Crystal; Case; Method; Remark; Core-level O 1s binding-energy shift (relative to O bonded to S in gaseous MeSO3H, after adding the adsorbate-free surface's work function) [eV]; Initial-state part of the O 1s shift (relative to O bonded to S in gaseous MeSO3H, after adding the adsorbate-free surface's work function) [eV]; Final-state (screening) part of the O 1s shift (relative to O bonded to S in gaseous MeSO3H, after adding the adsorbate-free surface's work function) [eV]
Mo(110) with one threefold-site O atom per two top-layer Mo atoms (2×1 periodicity); "O atom (in CH3O3S; bonded to S, and to Mo of the surface) of reacted MeSO3H (split into CH3O3S (on Mo) and H (on O)), adsorption density 0.89 nm⁻²"; r2SCAN ΔSCF on r2SCAN+rVV10 geometries; "not checked against measurements; other products may be lower"; -0.84; 1.96; -2.80